N40 Y16 Zr21 (R3̄m, No. 166) was studied in GGA-PBEsol, where its magnetic moment per atom equals 0.00 Bohr magnetons per atom.
Within r²SCAN, the (0001) surface plane of C1 Nb2 Se2 (P3̄m1, No. 164) is found to have a γ_surf of 0.05 J m-2.
KCuZrS3 (Cmcm) was studied in r²SCAN+rVV10, where its volume per atom equals 21.1 Å³ per atom.
The (10-1) surface of ZnHPTeO6 (P21) was studied in r²SCAN+rVV10, where its γ_surf equals 0.44 J m-2.